First-principles data

low-density a-InGaZnO<sub>4</sub> (ρ = 5.53 g/cm³), Zn atom (bonded to 4 O at 1.87 to 2.14 Å), defect-free, quenched sample 6
functional: LAK on r2SCAN geometries
remark: such values missed their lab check; a learned potential made the glass
quadrupole coupling C_Q of ⁶⁷Zn: 46.0 MHz

amorphous In-Ga-Zn oxide (In:Ga:Zn = 3:1:2), Zn atom (bonded to 4 O; 3.42 Å from the defect) at an O vacancy (charge +2; the missing O was bonded to 3 In and 1 Zn; nearest metals In at 2.4 Å, In at 2.4 Å, In at 2.4 Å, Zn at 2.9 Å and In at 3.2 Å)
functional: DFT (r2SCAN)
remark: such values missed their lab check; a learned potential made the glass
quadrupole coupling C_Q of ⁶⁷Zn: 33.6 MHz
field-gradient asymmetry η: 0.56